Computed values

1. Mo2WO9 (Cmmm): r²SCAN (remark: doubtful: the cell and its end members may not have kept one structure) energy of mixing ΔE_mix (reference states: WO3 and MoO3, both in space group P6/mmm) 0.943 meV atom⁻¹